{"formula": "P substituting for Rh at the Σ3 (111)[1-10] symmetric tilt grain boundary in RhAl with the CsCl structure", "case": "1 solute atom per 0.61 nm²", "xc": "r2SCAN", "remark": "not checked against measurements; the solute relaxes over 1 Å off that site", "segregation energy from a substitutional site in bulk RhAl (negative if bound) (most stable site) [eV]": -2.20}